Computed values

crystal	symmetry	case	method	remark	result
Hg2Sb2O5	P-3m1	-	LDA	-	electronic DOS in a window of about ±0.2 eV centered on the Fermi energy 0.184 states/eV per atom
ordered InP0.5Sb0.5	R3m	-	LAK	doubtful	electronic DOS in a window of about ±0.2 eV centered on the Fermi energy 0.020 states/eV per atom
Ag2MnGeSe4	I-42m	constrained to the Ag2MnGeTe4 lattice	PBEsol	doubtful	electronic DOS in a window of about ±0.2 eV centered on the Fermi energy 0.056 states/eV per atom; degree of spin polarisation around E_F 65.29 %
Ru2Co3Cu5	P-6m2	(10-10) biaxial strain, ε = +2%	WC	-	electronic DOS in a window of about ±0.2 eV centered on the Fermi energy 0.833 states/eV per atom; degree of spin polarisation around E_F -15.26 %; maximum site-projected spin moment 1.424 μB